Computed values

r2SCAN meta-GGA predicts that ZnIn2SnO6 (Ibca) (temperature: 300) has a c-axis lattice thermal conductivity at 300 K from the Boltzmann transport equation with r2SCAN of 5.55 W m-1 K-1.
r2SCAN meta-GGA predicts that the silver magnesium gallium telluride AgMg2GaTe4 (I-4) (temperature: 300) has a c-axis lattice thermal conductivity at 300 K from the Boltzmann transport equation with r2SCAN of 2.49 W m-1 K-1.
r2SCAN meta-GGA predicts that Sc2GeTe4 (C2/m) (temperature: 300, grain: 50) has a c-axis lattice thermal conductivity at 300 K from the Boltzmann transport equation with r2SCAN of 0.90 W m-1 K-1 and a fraction of bulk lattice thermal conductivity retained at a grain size of 50 nm at 300 K (r2SCAN) of 79 %.
r²SCAN+rVV10 gives the magnesium mercury zinc selenide Mg2HgZn2Se5 (Cmc2_1) (temperature: 300) a c-axis lattice thermal conductivity at 300 K from the Boltzmann transport equation with r2SCAN of 2.68 W m-1 K-1.